Simulation summary

compound & symmetry & system & method & remark & formation energy E_f [eV] \\
\hline
ZnTiF6 & Fm-3m & neutral Zn-on-Ti antisite, 32-atom cell, from the pure elements & r2SCAN meta-GGA & doubtful: a reported test of magnetic order or of stability may not show what is said of it & 11.6 \\
Cu₂Se₃SiTeZn & Cm, no. 8 & Cu_Te⁰, supercell size: 32 atoms, reference: pure elements & SevenNet-l3i5 (machine-learned potential) & - & 2.1 \\